First-principles data

Q: What does HSE06 hybrid DFT give for the point defect Mo(Al) in wurtzite AlN (charge +1, spin 1, about C3v symmetry, nucleus: N with 3 Al at 1.90 to 1.92 Å and 1 Mo at 1.96 Å, 1.96 Å from the atom with the most spin, mean of 3 alike)?
A: The a_iso(¹⁴N) is -1.84 MHz, the ¹⁴N anisotropic hyperfine constant b (A∥ = a + 2b) is 1.31 MHz, the ¹⁴N NQCC is -0.48 MHz, the η_Q is 0.53, the ∫(ρ↑ − ρ↓) dV over the atom's Voronoi cell is 0.069 electrons and the s-orbital spin population in the atom's PAW sphere is -0.001 electrons.

Q: What does HSE06 hybrid DFT give for the Li(Ga)-Al(Ga) associate in wurtzite GaN (charge 0, spin 1, about C1 symmetry, nucleus: N with 3 Ga at 1.95 Å and 1 Li at 2.32 Å, with the most spin, mean of 2 alike)?
A: The a_iso(¹⁴N) is 13.4 MHz, the ¹⁴N anisotropic hyperfine constant b (A∥ = a + 2b) is 17.7 MHz, the ¹⁴N NQCC is 4.31 MHz, the η_Q is 0.03, the ∫(ρ↑ − ρ↓) dV over the atom's Voronoi cell is 0.764 electrons and the s-orbital spin population in the atom's PAW sphere is 0.019 electrons.

Task: estimate the r²SCAN on HSE06 geometries result for Mg on B's site next to a vacancy of B in BN (F-43m) (charge -1, spin 1/2, about C1 symmetry, nucleus: N with 4 B at 1.55 to 1.58 Å, 2.42 Å from the atom with the most spin) (remark: the ground state is unsure; in a test radical the isotropic part was over 25% off the all-electron value).
Answer: a_iso(¹⁴N) 6.98 MHz and ¹⁴N anisotropic hyperfine constant b (A∥ = a + 2b) 2.40 MHz